Formula  Case  Method  Remark  Result
amorphous InGaZnO₄ surface at a coverage of 6.9 OH per nm²  surface Ga atom (bonded to 4 O, and to N of the adsorbate; 0.8 Å below the adsorbate-free surface's top heavy atom) beside intact adsorbed Hf(NEtMe)4, coverage 0.43 per nm²  HSE06 ΔSCF on r2SCAN+rVV10 geometries  its lab check passed, but had no case like this; one small patch, and a learned potential made the glass; the surface is metastable, as it has a lower form; its calibration, in a metal, may not carry over; at best metastable, as a reacted form is lower  Ga 2p3/2 core ionization energy (relative to the vacuum level of the surface with no adsorbate, calibrated using one experimental peak) 1121.91 eV
hydroxylated bixbyite In₂O₃(111) surface with 3.4 bridging OH groups per nm²  Ga atom (in CH4GaO; bonded to O and C, and to 2 O of the surface) of the adsorbed product of the step O-GaMe2* + H2O → O-GaMe(OH)* + CH4 (earlier: GaMe3 binds at O-H and loses Me as CH4), coverage 0.56 per nm²  PBEsol ΔSCF on r2SCAN+rVV10 geometries  its lab check passed, but had no case like this; its calibration, in a metal, may not carry over; the product may have lower forms  Ga 2p3/2 core ionization energy (relative to the vacuum level of the surface with no adsorbate, calibrated using one experimental peak) 1121.47 eV
α-cristobalite SiO₂(101) surface with 4.9 single silanol groups per nm²  Ga atom (bonded to 2 C and Cl, and to O of the surface) of intact adsorbed GaMe2Cl, coverage 0.61 per nm²  HSE06 ΔSCF on r2SCAN+rVV10 geometries  its lab check passed, but had no case like this; its calibration, in a metal, may not carry over  Ga 2p3/2 core ionization energy (relative to the vacuum level of the surface with no adsorbate, calibrated using one experimental peak) 1123.17 eV
clean GaN(101̄0) slab  surface Ga atom (bonded to 3 N, and to O of the adsorbate; level with the adsorbate-free surface's top heavy atom) beside intact adsorbed iPrOH, coverage 1.01 per nm²  HSE06 ΔSCF on r2SCAN+rVV10 geometries  its lab check passed, but had no case like this; its calibration, in a metal, may not carry over; at best metastable, as a reacted form is lower  Ga 2p3/2 core ionization energy (relative to the vacuum level of the surface with no adsorbate, calibrated using one experimental peak) 1121.88 eV
hydroxylated β-Ga₂O₃(010) surface with 5.8 terminal and 5.8 bridging OH groups per nm²  Ga atom (in CH2Ga; bonded to C, and to 3 O of the surface) of the adsorbed product of the step O-GaMe2* → O-Ga(CH2)* + CH4 (earlier: GaMe3 binds at O-H and loses Me as CH4), coverage 0.73 per nm²  PBEsol ΔSCF on r2SCAN+rVV10 geometries  its lab check passed, but had no case like this; its calibration, in a metal, may not carry over; the product may have lower forms  Ga 2p3/2 core ionization energy (relative to the vacuum level of the surface with no adsorbate, calibrated using one experimental peak) 1122.65 eV
bare Ta(110)  Ga atom (in C2H6Ga; bonded to 2 C, and to 4 Ta of the surface) of the adsorbed product of the step GaMe3 → GaMe2* + Me*, coverage 0.81 per nm²  r2SCAN ΔSCF on r2SCAN+rVV10 geometries  its lab check passed, but had no case like this; its calibration, in a metal, may not carry over; the product may have lower forms  Ga 2p3/2 core-level binding energy relative to EF (calibrated against one experimental peak) 1116.14 eV
clean GaAs(110) slab  surface Ga atom (bonded to 3 As, and to N of the adsorbate; 0.1 Å below the adsorbate-free surface's top heavy atom) beside the adsorbed product of the step NH3 → NH2* + H* (NH3 dissociates at a bond to H), coverage 0.74 per nm²  PBEsol ΔSCF on r2SCAN+rVV10 geometries  its lab check passed, but had no case like this; its calibration, in a metal, may not carry over; the product may have lower forms  Ga 2p3/2 core ionization energy (relative to the vacuum level of the surface with no adsorbate, calibrated using one experimental peak) 1121.40 eV
hydroxylated m-HfO₂(1̄11) slab with 2.3 singly coordinated and 2.3 bridge-bonded OH groups per nm² of surface  Ga atom (in GaHO; bonded to O, and to 3 O of the surface) of the adsorbed product of the step O-H* + O-Ga(OH)2* → (O)2Ga(OH)* + H2O (earlier: GaMe3 binds at O-H and loses Me as CH4, then H2O replaces the grafted group's Me with OH, releasing CH4 (twice)), coverage 0.76 per nm²  HSE06 ΔSCF on r2SCAN+rVV10 geometries  its lab check passed, but had no case like this; its calibration, in a metal, may not carry over; the product may have lower forms  Ga 2p3/2 core ionization energy (relative to the vacuum level of the surface with no adsorbate, calibrated using one experimental peak) 1123.07 eV